DFT results

hexagonal Zr3TlC2 in P63/mmc; r2SCAN; E_form: -0.87 eV atom⁻¹